compound, system, method, remark, result
bare NiAl(110), "surface Ni atom (bonded to H, 6 Al and 4 Ni, and to B of the adsorbate; 0.1 Å below the adsorbate-free surface's top heavy atom) beside intact adsorbed BH3, coverage 1.08 per nm²", r²SCAN on r²SCAN+rVV10 geometries, -, "ground-state Bader charge of Ni -1.26 e; Ni Bader charge (core-hole state, incl. hole charge) -0.52 e"
pristine NiSi(010) in the Pnma setting with b as the smallest lattice parameter, "Ni atom (bonded to 8 C) of intact adsorbed NiCp2, adsorbed at a surface density of 0.89 × 10¹⁴ per cm²", r²SCAN on r²SCAN+rVV10 geometries, "the thin slab distorts; the surface is metastable, as it has a lower form; partly dissociated, with a bond stretched by over 18%", ground-state Bader charge of Ni 0.60 e
one Ni atom on free-standing monolayer 1H-WSe2 with O in place of one Se of the upper face, where it lands from below, r²SCAN+rVV10, -, "Bader effective charge of Ni, positive for electron loss 0.22 e; local magnetic moment on the Ni atom from Hirshfeld partitioning 0.00 μB; spin moment of the whole cell (N↑ − N↓) 0 μB; shortest nickel–selenium distance 2.21 Å; shortest nickel–tungsten distance 2.56 Å"
"one Ni atom on free-standing monolayer 1H-MoS2 with two S vacancies, one in each face and as close as they can be, at 6% biaxial tension", where it lands, r²SCAN+rVV10, -, "Bader effective charge of Ni, positive for electron loss -0.50 e; local magnetic moment on the Ni atom from Hirshfeld partitioning 0.03 μB; spin moment of the whole cell (N↑ − N↓) 2 μB; shortest nickel–molybdenum distance 2.28 Å"
one Ni atom on a substrate-free 1H-WS2 single layer with an isolated S vacancy in the upper atomic plane of S, adatom binding site reached from the lower side, r²SCAN+rVV10, -, "Bader effective charge of Ni, positive for electron loss 0.39 e; local magnetic moment on the Ni atom from Hirshfeld partitioning 0.00 μB; spin moment of the whole cell (N↑ − N↓) 0 μB; shortest nickel–sulfur distance 2.09 Å; shortest nickel–tungsten distance 2.50 Å"